Calculated properties

At the r²SCAN+rVV10 level, polar orthorhombic Hf₀.₅Zr₀.₅O₂ (space group 29) with cation-site Sr at 3.12% and compensating O vacancies on 1.56% of the O sublattice ((111) film at 0% biaxial strain, one quasi-random Zr16Hf15SrO63 cell) shows a cell volume divided by the number of cation sites of 33.76 Å³, an avg. polar displacement of anions vs. ideal fluorite lattice sites of 0.281 angstrom and a mean biaxial stress (tension positive) of 0.0 GPa.

At the r²SCAN+rVV10 level, strontium-doped tetragonal ZrO₂ (space group P42/nmc) with Sr on 3.12% of its cation sites and compensating vacancies on 1.56% of its O sites (clamped to the polar phase's (111) plane at +1% biaxial strain, in its own lowest orientation, one quasi-random Zr31SrO63 cell) shows a cell volume divided by the number of cation sites of 34.24 Å³ and a mean biaxial stress (tension positive) of 2.4 GPa.

According to r²SCAN+rVV10, antipolar orthorhombic (Pbca) HfO2 with Si on 6.25% of the cation sites (clamped to the polar phase's (001) plane at +3% biaxial strain, in its own lowest orientation, one quasi-random Hf30Si2O64 cell) has a cell volume divided by the number of cation sites of 33.92 Å³ and a mean biaxial stress (tension positive) of 10.8 GPa.

According to r²SCAN+rVV10, the polar Pca2₁ phase of ZrO₂ with 6.25 cat.% Ce ((111) film at -2% biaxial strain, one quasi-random Zr30Ce2O64 cell) has a cell volume divided by the number of cation sites of 33.64 Å³, an avg. polar displacement of anions vs. ideal fluorite lattice sites of 0.288 angstrom and a mean biaxial stress (tension positive) of -7.8 GPa.

At the r²SCAN+rVV10 level, polar orthorhombic (Pca21) Hf0.5Zr0.5O2 with Si on 6.25% of the cation sites (clamped to the polar phase's (111) plane at -2% biaxial strain, in its own lowest orientation, one quasi-random Hf15Zr15Si2O64 cell) shows a cell volume divided by the number of cation sites of 32.76 Å³ and a mean biaxial stress (tension positive) of -6.6 GPa.

According to r²SCAN+rVV10, tetragonal (P42/nmc) ZrO2 with Yb on 12.5% of the cation sites and compensating vacancies on 3.12% of the O sites (stress-free, one quasi-random Zr28Yb4O62 cell) has a cell volume divided by the number of cation sites of 33.67 Å³.

According to r²SCAN+rVV10, polar orthorhombic ZrO₂ (space group 29) with cation-site Y at 6.25% and compensating O vacancies on 1.56% of the O sublattice ((001) film at -2% biaxial strain, one quasi-random Zr30Y2O63 cell, uniform polarization reversal with the polar and spacer layers swapping roles) has a transition-state cell volume normalized per cation site of 33.33 Å³ and a calculated band gap (at the transition state) of 4.0 eV.

According to r²SCAN+rVV10, zinc blende AlN with Zn on 6.25% of the cation sites and W on 2.08% of the cation sites (stress-free, one quasi-random Al44Zn3WN48 cell) has a cell volume divided by the number of cation sites of 21.11 Å³.